DFT results

Compound	Space group	System	Method	Substitution energy [eV]
monoclinic HgCu2GeS3Se	Cm	Te_Se center, on 1 of 4 sublattice sites	HSE06 hybrid DFT	0.52
monoclinic Al5Cu3Ir2	C2/m	Ag_Cu center (10-fold site), on 1 of 12 sublattice sites	DFT (PBEsol)	0.53
KB6	Pm-3m	Cl substituting for B, 1 in 24	DFT (PBEsol)	0.85
NbV2	P63/mmc	Mn substituting for V (6-fold site), 1 in 24	SevenNet-0 (machine-learned potential)	-0.64